Task: estimate the r²SCAN+SOC result for W substituting for Cu in SrCuO2 (Cmcm) (12.5% W).
Answer: density of states within about 0.4 eV of the Fermi level 0.193 states/eV per atom